According to LAK on r2SCAN geometries, an O atom (bonded to 2 In and 1 Ga at 1.82 to 2.16 Å) in amorphous InGaZnO4 (defect-free, quenched sample 2) (remark: such values missed their lab check; a learned potential made the glass) has a ¹⁷O quadrupole coupling C_Q (eQV_zz/h) of 3.33 MHz.